gaseous YH(tBu)2 (name: bis(tert-butyl)hydridoyttrium) was studied in binary-encounter-Bethe (BEB) theory on G0W0 levels//ωB97X-D3(BJ) (remark: not checked against measurements), where its total EI cross section (50 eV) equals 29.6 Å², its total EI cross section (70 eV) equals 30.6 Å², its total EI cross section (100 eV) equals 29.3 Å², its total EI cross section (200 eV) equals 22.6 Å², its total EI cross section (500 eV) equals 13.0 Å² and its total EI cross section (1000 eV) equals 7.82 Å².
Within binary-encounter-Bethe (BEB) theory on G0W0 levels//ωB97X-D3(BJ), gaseous CoCp(C2H4)2 (name: (cyclopentadienyl)bis(ethylene)cobalt) (remark: not checked against measurements) is found to have a total EI cross section (50 eV) of 26.7 Å², a total EI cross section (70 eV) of 28.4 Å², a total EI cross section (100 eV) of 28.0 Å², a total EI cross section (200 eV) of 22.9 Å², a total EI cross section (500 eV) of 13.9 Å² and a total EI cross section (1000 eV) of 8.57 Å².
gaseous W(OMe)4 (name: tetramethoxotungsten) was studied in binary-encounter-Bethe (BEB) theory on G0W0 levels//ωB97X-D3(BJ) (remark: not checked against measurements), where its total EI cross section (50 eV) equals 24.2 Å², its total EI cross section (70 eV) equals 25.9 Å², its total EI cross section (100 eV) equals 25.5 Å², its total EI cross section (200 eV) equals 20.7 Å², its total EI cross section (500 eV) equals 12.4 Å² and its total EI cross section (1000 eV) equals 7.59 Å².
gaseous TaH (name: tantalum monohydride) was studied in binary-encounter-Bethe (BEB) theory on G0W0 levels//ωB97X-D3(BJ) (remark: not checked against measurements; a ground state's spin is unsure), where its total EI cross section (50 eV) equals 8.09 Å², its total EI cross section (70 eV) equals 7.79 Å², its total EI cross section (100 eV) equals 7.07 Å², its total EI cross section (200 eV) equals 5.18 Å², its total EI cross section (500 eV) equals 2.88 Å² and its total EI cross section (1000 eV) equals 1.71 Å².
gaseous TiH2 (name: titanium dihydride) was studied in binary-encounter-Bethe (BEB) theory on G0W0 levels//ωB97X-D3(BJ) (remark: not checked against measurements), where its total EI cross section (50 eV) equals 5.76 Å², its total EI cross section (70 eV) equals 5.80 Å², its total EI cross section (100 eV) equals 5.51 Å², its total EI cross section (200 eV) equals 4.30 Å², its total EI cross section (500 eV) equals 2.52 Å² and its total EI cross section (1000 eV) equals 1.53 Å².
Within binary-encounter-Bethe (BEB) theory on Hartree-Fock orbitals with an ωB97M-V threshold, gaseous Cr(CO)4(NH3) (name: amminetetracarbonylchromium) (remark: not checked against measurements; its ionization threshold is unsure) is found to have a total EI cross section (50 eV) of 14.9 Å², a total EI cross section (70 eV) of 16.7 Å², a total EI cross section (100 eV) of 17.3 Å², a total EI cross section (200 eV) of 15.0 Å², a total EI cross section (500 eV) of 9.45 Å² and a total EI cross section (1000 eV) of 5.90 Å².
gaseous Ru(CO)2 (name: dicarbonylruthenium) was studied in binary-encounter-Bethe (BEB) theory on G0W0 levels//ωB97X-D3(BJ) (remark: not checked against measurements), where its total EI cross section (50 eV) equals 12.6 Å², its total EI cross section (70 eV) equals 13.4 Å², its total EI cross section (100 eV) equals 13.3 Å², its total EI cross section (200 eV) equals 11.0 Å², its total EI cross section (500 eV) equals 6.69 Å² and its total EI cross section (1000 eV) equals 4.12 Å².
gaseous Cr(CO)5(SMe2) (name: pentacarbonyl(dimethyl sulfide)chromium) was studied in binary-encounter-Bethe (BEB) theory on Hartree-Fock orbitals with an ωB97M-V threshold (remark: not checked against measurements; its ionization threshold is unsure), where its total EI cross section (50 eV) equals 22.2 Å², its total EI cross section (70 eV) equals 24.7 Å², its total EI cross section (100 eV) equals 25.2 Å², its total EI cross section (200 eV) equals 21.3 Å², its total EI cross section (500 eV) equals 13.2 Å² and its total EI cross section (1000 eV) equals 8.20 Å².
Within binary-encounter-Bethe (BEB) theory on G0W0 levels//ωB97X-D3(BJ), gaseous W(CO)4(NH3) (name: amminetetracarbonyltungsten) (remark: not checked against measurements) is found to have a total EI cross section (50 eV) of 21.2 Å², a total EI cross section (70 eV) of 22.8 Å², a total EI cross section (100 eV) of 22.6 Å², a total EI cross section (200 eV) of 18.5 Å², a total EI cross section (500 eV) of 11.2 Å² and a total EI cross section (1000 eV) of 6.89 Å².
Within binary-encounter-Bethe (BEB) theory on G0W0 levels//ωB97X-D3(BJ), gaseous InH(NMe3) (name: hydrido(trimethylamine)indium) (remark: not checked against measurements) is found to have a total EI cross section (50 eV) of 16.5 Å², a total EI cross section (70 eV) of 17.2 Å², a total EI cross section (100 eV) of 16.6 Å², a total EI cross section (200 eV) of 13.1 Å², a total EI cross section (500 eV) of 7.80 Å² and a total EI cross section (1000 eV) of 4.77 Å².
gaseous Mo(CO)(PMe3) (name: carbonyl(trimethylphosphine)molybdenum) was studied in binary-encounter-Bethe (BEB) theory on G0W0 levels//ωB97X-D3(BJ) (remark: not checked against measurements), where its total EI cross section (50 eV) equals 25.8 Å², its total EI cross section (70 eV) equals 26.5 Å², its total EI cross section (100 eV) equals 25.2 Å², its total EI cross section (200 eV) equals 19.5 Å², its total EI cross section (500 eV) equals 11.3 Å² and its total EI cross section (1000 eV) equals 6.78 Å².